{"formula": "wurtzite BeO", "sg": "P63mc", "case": "P on O's site, charge -1", "xc": "PBEsol", "distance from P to Be (the 3 nearest Be) [Å]": 1.90, "stretching force constant between P and Be (the 3 nearest Be) [eV/Å²]": 15.5, "distance from P to Be (the 4th nearest Be) [Å]": 1.93, "stretching force constant between P and Be (the 4th nearest Be) [eV/Å²]": 13.0}